Simulation summary

Formula & Space group & Case & Method & Remark & Result \\
\hline
gaseous GeO(OH)2 & - & name: dihydroxooxogermanium & G0W0@ωB97X-D3(BJ)//ωB97X-D3(BJ) & - & ionization energy of occupied level 7, counted from the highest, degenerate levels grouped 17.5 eV \\
Si40O70 model of amorphous SiOₓ with x = 1.75 & - & reaction Si-Si + NH3 → Si-NH2 + H-Si of one molecule with one Si-Si bond, at one 2.3 Å bond picked for a low product, with the attacked Si bonded to 3 O and 1 Si, and the leaving Si to 3 O and 1 Si at angles of 110°, 110° and 111° to the bond, in the product & r²SCAN+rVV10 & the glass is a bond-switching model & attacked-Si Bader charge 3.24 e; QTAIM charge of the leaving Si atom 3.12 e; Bader charge on the N atom of the molecule -1.70 e; net atomic charge of the transferred H from Bader analysis -0.66 e \\
molybdenum & Im-3m & interstitial B paired with interstitial H, supercell: 108 sites, separation: 2.41 Å, shared host neighbors: 2, Mo neighbors: 6 for B, 4 for H & r²SCAN & - & relaxation volume change ΔV_rel on pairing -0.3 Å³; greatest distance moved by a host atom 0.42 Å; Bader charge on B -0.98 e; minimum B-Mo distance 1.99 Å; Bader charge on H -0.49 e; minimum H-Mo distance 1.84 Å \\
ferroelectric LN & - & erbium incorporated on the lithium sublattice (Er(Li)), atoms exchanged with reservoirs of the pure elements & HSE & the guest's 4f shell is frozen; not checked against measurements & energy of defect formation with the Fermi level at the gap centre -4.65 eV; most stable charge state with the Fermi level at midgap 2 e; formation energy (charge +2, Fermi level at VBM) -9.78 eV; formation energy (charge +1, Fermi level at VBM) -5.28 eV \\
substitutional F on the O site in amorphous Ga-Zn-O (Ga:Zn = 5:1) & - & at an O position whose bonds measured 1.80 and 1.83 Å to Ga and 2.03 Å to Zn before the defect was introduced & HSE & a learned potential made the glass; not checked against measurements; one site in one model & Fermi level, counted upwards from the conduction band minimum, at which the ion takes two electrons and parts into a neutral O vacancy and a distant ion (charge +1) -0.20 eV \\
5-fold site on the GaF3(01-12) surface & - & ligand transfer F* + SiCl3(CH3) → Cl* + SiFCl2(CH3), which hands Cl to a top Ga atom (originally bonded to 5 F), periodic surface cell, 2.01 nm² in area & ωB97M-V//r²SCAN+rVV10 & r2SCAN+rVV10 missed its lab check on barriers; a more strongly bound state lies off this path; the ligand ends on another atom & effective activation energy Ea,eff (largest uphill climb from any state to a later one, desorption included) 0.69 eV \\
CrF3(01-12) at its fivefold site & - & reaction Cr* + 3 F* + Sn(acac)2(g) → Cr vacancy + CrF2(acac)(g) + SnF(acac)(g) at a top Cr atom (originally bonded to 5 F), 1.27 nm² cell & r²SCAN+rVV10 & this method missed its lab check on which materials etch; includes a rearrangement of the surface & ΔE_rxn per atom removed (overall reaction) 5.22 eV \\
AlN(0001), with NH2 on three in four of the top Al atoms and NH3 on the rest, then modified (NH2 replaced by F: 1.0 per nm²) & - & recoil ejection of AlF from the surface, recoil group: whole AlF, direction: outward normal, Al-N bonds to surface: 3, depth of group's Al below highest atom: 2.52 Å, cell: 1.00 nm², temperature: 0 K & HSE06 on r²SCAN geometries & not checked against measurements & neutral AlF removal energy at frozen geometry 9.79 eV \\
reaction AlH3(N(CH3)3)* → AlH2(N(CH3)3)* + H* on Al-terminated Al3Ta(110) precovered with 3.6 N(CH3)2 per nm² & - & slab area 1.4 × 10⁻¹⁴ cm² per cell & r²SCAN+rVV10//rev-vdW-DF2 & the same calculation in rev-vdW-DF2 missed its lab check on clean surfaces' barriers; the layer rearranges into a higher form than its reference, and a lower one may exist; only an estimate, as no saddle converged; it binds differently on the clean surface; the clean surface's value is doubtful; the top lies below the separated reactants or products & ΔETS relative to the clean surface (gas-phase reference for both) 0.88 eV \\
amorphous ternary oxide containing gallium and zinc in a mole ratio of 1 to 1 & - & O atom (bonded to 2 Ga and 1 Zn; to 2 Ga and 2 Zn without the defect; 2.79 Å from the defect) at an O vacancy holding one H (charge -1; as H on metal; the missing O was bonded to 1 Ga and 2 Zn; nearest metals Ga at 1.7 Å, Zn at 2.0 Å, Zn at 2.3 Å, Zn at 2.8 Å and Ga at 3.6 Å) & r²SCAN & such values missed their lab check; a learned potential made the glass; it may ionize in a larger cell; metals trap two of the electrons & C_Q (e²qQ/h) of ¹⁷O 5.43 MHz; asymmetry ηQ of the quadrupole coupling tensor 0.23 \\
Si44O66 model of amorphous SiOₓ with x = 1.5 & - & reaction Si-O + H2 → Si-H + H-O of one molecule with one Si-O bond, at a typical bond of length 1.62 Å, where the Si under attack has 3 O and 1 Si neighbors and the departing O has 2 Si, at 148° to the bond & r²SCAN+rVV10 & this method missed its lab check on reaction energies; the glass is a bond-switching model & ΔG_rxn (25 °C, each gas at 1 bar) 2.30 eV; ΔG_rxn (400 °C, each gas at 1 bar) 2.76 eV; ΔG_rxn (900 °C, each gas at 1 bar) 3.36 eV \\
ClO⁻ oxidation of the germanium–hydrogen bond of GeH3-H in aqueous medium & - & oxidation by a one-step mechanism, 1 mol dm⁻³ etchant, 3 explicit water molecules added & DLPNO-CCSD(T)/CBS//B3LYP-D4 plus ωB97M-V/SMD solvation & this method missed its lab check; B3LYP-D4 and ωB97M-V disagree, so the saddle may be misplaced; only the oxidant's O transfer was searched, and its Cl transfer may be much faster; ωB97M-V's barriers for Ge and SiGe are far above those from measured etch rates & overall free-energy barrier ΔG‡ (25 °C, largest climb from the reactants or any earlier minimum) 124.3 kJ mol⁻¹; common logarithm of the transition-state theory (TST) rate per bond per second in 1 molar etchant at 25 °C -9.0 \\
ferroelectric orthorhombic hafnium dioxide & - & lanthanum–magnesium defect pair (La(Hf)–Mg(Hf)), charge 0, spin 1/2, about C1 symmetry, nucleus: Mg with 7 O at 2.00 to 2.46 Å, part of the defect, 2.46 Å from the atom with the most spin & r²SCAN on HSE06 geometries & the electron may be partly the host's own; the isotropic part lacks core polarization & isotropic HFCC of magnesium-25 0.72 MHz; anisotropic ²⁵Mg hyperfine coupling constant b (A∥ = a + 2b) -0.21 MHz \\
gaseous EtCOOH & - & name: propionic acid & G0W0@ωB97X-D3(BJ)//ωB97X-D3(BJ) & not checked against measurements & ionization energy of occupied level 11, counted from the highest, degenerate levels grouped 22.4 eV; ionization energy of occupied level 12, counted from the highest, degenerate levels grouped 25.4 eV; ionization energy of occupied level 13, counted from the highest, degenerate levels grouped 31.7 eV; ionization energy of occupied level 14, counted from the highest, degenerate levels grouped 34.3 eV \\
h-boron nitride & P63/mmc & carbon–carbon defect pair (C(N)–C(N)), at the measured lattice, charge +1, spin 1/2, about C2v symmetry, nucleus: B with 1 N at 1.42 Å and 2 C at 1.51 Å, 1.51 Å from the atom with the most spin & HSE & in a test radical the isotropic part was over 25% off the all-electron value & smallest-magnitude principal value of the ¹¹B hyperfine tensor -11.7 MHz; intermediate-magnitude principal value of A(¹¹B) -20.1 MHz; ¹¹B principal hyperfine component Azz (largest in magnitude) -20.2 MHz; part of the ¹¹B hyperfine constant a_iso due to core-electron spin polarization -2.87 MHz \\
aqueous H2O2 + F⁻ oxidation of the Si–C bond of Si(OSiH3)2(OH)–CH3, a cluster model of low-κ OSG & - & multi-step oxidation pathway, 3 extra explicit waters, 1 mol L⁻¹ pre-associated etchant & PBE0-D3(BJ)/SMD//B3LYP-D4 & this method missed its lab check; in ωB97M-V/SMD it lies below a neighboring minimum, so is no barrier from that side & free energy of TS1 (Si–O formation with H transfer) relative to the isolated reactants at 25 °C 75.1 kJ mol⁻¹ \\